RuAl in Pm-3m, rearranged defect that replaces one Al with O
functional: r2SCAN + defect scattering theory
remark: not checked against measurements; it's magnetic in only some functionals
residual resistivity in the dilute limit: 15.1 μΩ cm per at.%

aqueous cleavage of the Si-Si bond of SiH(OSiH3)2-SiH3 (a cluster model of silicon's native oxide) by HF2⁻ with NH4⁺, microsolvated by 3 additional H2O, c(preassociated etchant) = 1 mol/L, associative path
functional: ωB97M-V/SMD//B3LYP-D4
remark: this method missed its lab check
Gibbs energy of the reactant complex relative to the separated reactants (25 °C): 39.2 kJ/mol
Gibbs energy of the first transition state relative to the separated reactants (Si-F forms and 2 H transfers, 25 °C): 54.9 kJ/mol
Gibbs energy of the intermediate relative to the separated reactants (adduct, 25 °C): 35.6 kJ/mol
Gibbs energy of the second transition state relative to the separated reactants (Si-Si breaks and 2 H transfers, 25 °C): 72.9 kJ/mol
Gibbs energy of the product complex relative to the separated reactants (25 °C): -121.4 kJ/mol

interstitial H near the HfO<sub>2</sub>/Si(001) interface, 0.7 Å into the amorphous HfO2 from interface 1, the upper (001) face of Si against HfO2, bonded to 1 O at charge +1, bonded to 1 Hf + 1 Si at charge -1
functional: r2SCAN
remark: one site in one model; its rebonding leaves an atom further out short of a bond; its depth differs with its charge; the same calculation in HSE06 missed its lab check
effective correlation energy U (charge 0): -2.31 eV

C-type La<sub>2</sub>O<sub>3</sub>, sulfur at the oxygen position (SO)
functional: DD-RSH-CAM
remark: r2SCAN misplaces the host's 4f levels; an unsure finite-size correction; the host's gap may be too wide
transition level above valence band (+6/+2): 2.39 eV
transition level below conduction band (+6/+2): 3.82 eV

iridium interstitial in amorphous Y<sub>2</sub>O<sub>3</sub>, mean of per-cell minimum-energy sites
functional: r2SCAN
remark: not checked against measurements; a learned potential made the glass
transition level above valence band (+3/+2): 1.09 eV
transition level above valence band (+2/+1): 1.78 eV
transition level above valence band (+1/-1): 2.86 eV

tetragonal ordered In<sub>0.5</sub>Al<sub>0.5</sub>P in P-4m2, No. 115, rhenium at the aluminum position (ReAl)
functional: HSE06
remark: a charge may not be stable
highest stable charge: 2 e

α-cristobalite SiO<sub>2</sub>(101) surface with 4.9 single silanol groups per nm², C atom (in C2H3Cl2HfO2; bonded to 3 H and C) of the adsorbed product of the step O-HfCl3* + AcOH → O-HfCl2(OAc)* + HCl (earlier: HfCl4 binds at O-H and loses Cl as HCl), surface coverage 0.61 nm⁻²
functional: HSE06 ΔSCF on r2SCAN+rVV10 geometries
remark: not checked against measurements; the product may have lower forms
core-level C 1s binding-energy shift (relative to C bonded to 3 H and C in gaseous AcOH): -0.23 eV

fcc Ni, helium interstitial defect (He<sub>i</sub>), most stable configuration on the diffusion path
functional: RPBE
remark: this method missed its lab check
relaxation volume: 9.1 Å³

adlayer of N(CH<sub>3</sub>)<sub>2</sub> on the Al-terminated (110) surface of D0₂₃-type ZrAl<sub>3</sub>, lateral cell area: 1.47 nm²
functional: r2SCAN+rVV10//rev-vdW-DF2
remark: not checked against measurements
mean formation energy per adsorbate (0.7 per nm², against CH4(g), NH3(g) and H2(g)): 0.42 eV
mean formation energy per adsorbate (1.4 per nm², against CH4(g), NH3(g) and H2(g)): 0.44 eV
mean formation energy per adsorbate (2.0 per nm², against CH4(g), NH3(g) and H2(g)): 0.44 eV
mean formation energy per adsorbate (2.7 per nm², against CH4(g), NH3(g) and H2(g)): 0.70 eV
mean formation energy per adsorbate (3.4 per nm², against CH4(g), NH3(g) and H2(g)): 0.86 eV
mean formation energy per adsorbate (4.1 per nm², against CH4(g), NH3(g) and H2(g)): 0.97 eV

the gas-phase ligand exchange HfI4 + TiCl4 → HfClI3 + TiCl3I
functional: transition-state theory with Eckart tunneling on r2SCAN-D4//ωB97X-D3(BJ)
remark: not checked against measurements; a lower saddle may exist; overstated, as the saddle lies below the reactants
log10 of the rate constant in cm³ molecule⁻¹ s⁻¹ (100 °C, high-pressure limit): -15.2
log10 of the rate constant in cm³ molecule⁻¹ s⁻¹ (200 °C, high-pressure limit): -15.2
log10 of the rate constant in cm³ molecule⁻¹ s⁻¹ (300 °C, high-pressure limit): -15.2
log10 of the rate constant in cm³ molecule⁻¹ s⁻¹ (400 °C, high-pressure limit): -15.2

tetragonal VAl<sub>3</sub> in I4/mmm, No. 139, D022 structure, shear on the (010) plane in the [100] direction, remaining stresses relaxed to zero
functional: PBEsol
true shear stress (at 1.4% shear strain): 1.97 GPa
true shear stress (at 3.5% shear strain): 4.90 GPa
true shear stress (at 7% shear strain): 9.59 GPa
true shear stress (at 10.5% shear strain): 13.9 GPa
true shear stress (at 14% shear strain): 17.5 GPa
true shear stress (at 17.5% shear strain): 20.6 GPa

clean (111) facet of bixbyite-structured In<sub>2</sub>O<sub>3</sub>, Cl atom (in ClF; bonded to F, and to O of the surface) of reacted ClF3 (split into ClF2 (on In and O) and F (on In)), surface coverage 0.56 nm⁻²
functional: r2SCAN on r2SCAN+rVV10 geometries
remark: other products may be lower; less sure, as electrons probably drifted into a level that the hole pulls down
Bader charge of Cl (with the core hole, counting its charge): 1.06 e
adsorbate's gain of Bader electrons with the core hole (which overstates the charge transfer): 0.92